Simulation summary

* bare (0001)-oriented cobalt surface, surface Co atom (bonded to 9 Co, and to C and W of the adsorbate; 0.1 Å above the adsorbate-free surface's top heavy atom; one of 2 alike) beside intact adsorbed W(CO)6, areal coverage of 1.19 per square nanometer: r2SCAN+rVV10 (remark: at best metastable, as a reacted form is lower) Co-Co bond length (min) 2.44 Å, longest Co-Co bond distance 2.51 Å, Co–C(ads) bond length 1.83 Å, Co–W(ads) bond length 2.72 Å